{"formula": "Si₂Se₂SO", "sg": "C2", "xc": "PBEsol+D3(BJ)", "remark": "doubtful: it includes the strain energy of another functional's geometry", "ΔE_mix vs. C2 Si₂S₃O and C2 Si₂Se₃O [meV atom⁻¹]": -4.252}